Calculated properties

| Crystal | Symmetry | System | Method | Remark | Result |
|---|---|---|---|---|---|
| MgFeO2 | Pmmm, no. 47 | +1% biaxial strain in the (001) plane, other dimensions held | DFT-PBE | - | average nearest-neighbour interatomic distance 2.142 Å; shortest O nearest-neighbour distance 2.142 Å; distance from O to its farthest first-shell neighbor 2.167 Å |
| Bi5AsSe3Te3 | P3m1 | +3% biaxial strain in the (0001) plane, other dimensions held | PBE+D3(BJ) | - | average nearest-neighbour interatomic distance 3.000 Å; shortest Se nearest-neighbour distance 2.808 Å; distance from Se to its farthest first-shell neighbor 3.136 Å |
| GeSiO4 | P21, no. 4 | -0.8% uniaxial strain along [001] | DFT-PBEsol | doubtful | average nearest-neighbour interatomic distance 1.666 Å |
| GeHfO4 | P21, no. 4 | on the lattice of GeTiO4 | DFT-PBEsol | - | average nearest-neighbour interatomic distance 1.806 Å; avg. NN distance at the Hf site (4 neighbors) 1.935 Å |
| Pb2Hg6SeSTe6 | R3m, no. 160 | on the lattice of Cd2Hg6SeSTe6 | DFT-PBEsol | - | average nearest-neighbour interatomic distance 2.741 Å; avg. NN distance at the Pb site (4 neighbors) 3.023 Å |
| Sb2S3 | - | sheet, on the lattice of Sb2Se3 | DFT-PBE | - | average nearest-neighbour interatomic distance 2.544 Å; geometric thickness (center to center of the outermost atoms) 5.119 Å; mean radius of the first coordination shell around the sulfur site 2.657 Å |
| Ge2Si3 | R-3m, no. 166 | +4.5% biaxial strain in the (11-20) plane, other dimensions held | DFT-PBE | - | average nearest-neighbour interatomic distance 2.466 Å; shortest Si nearest-neighbour distance 2.446 Å; distance from Si to its farthest first-shell neighbor 2.523 Å |
| Sn3SiGe4 | P-43m, no. 215 | +1.6% biaxial strain in the (001) plane, other dimensions held | DFT-PBE | - | average nearest-neighbour interatomic distance 2.583 Å; shortest Si nearest-neighbour distance 2.516 Å; distance from Si to its farthest first-shell neighbor 2.516 Å |
| Ca3Ag3P2As | P-6, no. 174 | -3% uniaxial strain along [1-100], other dimensions held | DFT-PBEsol | - | average nearest-neighbour interatomic distance 2.692 Å; shortest Ag nearest-neighbour distance 2.570 Å; distance from Ag to its farthest first-shell neighbor 3.313 Å |
| PdMnSb | I-4m2, no. 119 | on the lattice of CuMnSb | DFT-PBEsol | - | average nearest-neighbour interatomic distance 2.590 Å; avg. NN distance at the Pd site (8 neighbors) 2.590 Å |
| ReNiAs | F-43m, no. 216 | on the lattice of ReNiSb | DFT-PBEsol | - | average nearest-neighbour interatomic distance 2.521 Å; avg. NN distance at the As site (4 neighbors) 2.521 Å |
| GeScSbTe4 | - | sheet | DFT-PBEsol | - | average nearest-neighbour interatomic distance 2.866 Å; geometric thickness (center to center of the outermost atoms) 11.06 Å; lattice parameter a 4.086 Å; avg. NN distance at the Sc site (6 neighbors) 2.912 Å |